First-principles data

Q: What does G0W0 from PBEsol give for Y2Zr2Rh (I4/mmm) (start: PBEsol)?
A: The G0W0/PBEsol hot-electron lifetime at 2 eV is 3.08 fs, the electron λ_inel (2 eV, G₀W₀ on PBEsol) is 0.8 nm, the hole lifetime at 2 eV (G0W0 on PBEsol) is 2.6 fs, the hole inelastic mean free path at 2 eV (G0W0 on top of PBEsol) is 0.9 nm and the electron λ_inel (5 eV, G₀W₀ on PBEsol) is 0.3 nm.